Calculated properties

- InSbTe2(11-20) surface (R3m, no. 160), t_film = 10.7 Å: MGGAC E_vac − E_CBM 4.20 eV
- HfSn2S2Se4, sheet: r2SCAN E_vac − E_CBM 5.54 eV
- HfMo2O8 (P-3m1, no. 164), sheet, 1L: r2SCAN+rVV10 E_vac − E_CBM 5.34 eV
- KLiZnTe2(100) surface (C2/m, no. 12), t_film = 6.0 Å: LDA E_vac − E_CBM 2.28 eV